Calculated properties

| crystal | system | functional | remark | highest filled level relative to the polar Pca21 film's (aligned at the anions) [eV] | lowest empty level relative to the polar Pca21 film's (aligned at the anions) [eV] |
|---|---|---|---|---|---|
| antipolar Hf0.5Zr0.5O2 (Pbca, No. 61) with 3.12% N occupancy of the anion positions and 1.56% of the O positions unoccupied to compensate | clamped to the polar phase's (111) plane at -2% biaxial strain, in its own lowest orientation, one quasi-random Hf16Zr16O61N2 cell | HSE06 on r2SCAN+rVV10 geometries | not checked against measurements | 0.07 | 0.09 |
| antipolar orthorhombic Pbca HfO2 with a lanthanum cation fraction of 12.5% and a compensating oxygen-vacancy concentration of 3.12% of O sites | clamped to the polar phase's (001) plane at 0% biaxial strain, in its own lowest orientation, one quasi-random Hf28La4O62 cell | HSE06 on r2SCAN+rVV10 geometries | not checked against measurements | -0.06 | -0.07 |